Compound; Symmetry; Functional; Mean electron effective mass [m_e]
N7Sr5W2; P-1, triclinic; r²SCAN; 1.70
C7H5ClO2Ru; P21/c, monoclinic; r2SCAN+rVV10; 13.00